According to SevenNet-0 (machine-learned potential), BaCa2CdSi2O8 (space group P-3m1, trigonal) has a wavenumber of the lowest-lying optical phonon at the Brillouin zone centre (negative if imaginary) of -190.3 cm⁻¹.

At the rVV10 level, AgSbS16F6 (space group C2/c, monoclinic) (at 1.5 GPa) shows a wavenumber of the lowest-lying optical phonon at the Brillouin zone centre (negative if imaginary) of 26.10 cm⁻¹.

According to PET-OMat-S (machine-learned potential), ordered In0.8Ga0.2P0.4Sb0.6 (space group C2, monoclinic) has a wavenumber of the lowest-lying optical phonon at the Brillouin zone centre (negative if imaginary) of 15.53 cm⁻¹.

According to CHGNet 0.3.0 (machine-learned potential), a 2D sheet of ordered Hf0.5Zr0.5STe (uniaxially strained in-plane by +1.5%, normal to a shortest lattice vector) has a wavenumber of the lowest-lying optical phonon at the Brillouin zone centre (negative if imaginary) of -30.92 cm⁻¹.